Compound	Space group	Method	Remark	Result
La2SbBr2	R-3m	r²SCAN+rVV10	-	calculated E_gap 0.0 eV
Sc5SbS4	Immm	r²SCAN+rVV10	-	elongation of the equilibrium crystal shape 1.01; degree of flatness of the equilibrium particle shape 1.06; relative area of the most exposed facet family in the Wulff construction 59 %; average surface energy of the equilibrium crystal shape 0.70 J/m²; ΔE_f (5 nm particle) -1.760 eV atom⁻¹; sphericity of the equilibrium crystal shape 0.83
KHoTe2	R-3m	HSE06 hybrid DFT	4f levels left out	calculated E_g^dir 3.03 eV; bandgap calculated with spin–orbit coupling (SOC) 1.62 eV
AuSn8W7O32	P1	r2SCAN meta-GGA	-	bulk modulus B_0 68 GPa
TlLa(CO3)2(0 0 1) surface	C2/c	r²SCAN+rVV10	-	ionisation energy 6.6 eV
Rb2Cd5As4	Cmcm	r2SCAN meta-GGA	-	magnetic moment 0.0 μ_B/atom
SiTeS	P21/c	DD-r²SCANH with spin-orbit coupling	-	energy by which the lowest direct gap exceeds the band gap with the DD-r2SCANH functional 0.09 eV
ZnFeRhO4	Imma	r²SCAN+U	-	calculated E_gap 1.1 eV
Bi24PdAs7S48	P1	HSE06 hybrid DFT	-	calculated E_gap 1.2 eV
Zr5Sn3O	P63/mcm	r2SCAN meta-GGA	-	ΔH_f -1.1 eV atom⁻¹
Mn12Ge5	I4/m	r2SCAN meta-GGA	-	magnetic moment 0.9 μ_B/atom
Na3Ti8O16	Pm	r2SCAN meta-GGA	-	theoretical density 4.06 g/cm^3; signed distance to the hull of all other phases (positive above) 21 meV/atom; cohesion energy 6.27 eV atom⁻¹; DOS(E_F) 0.26 per eV per atom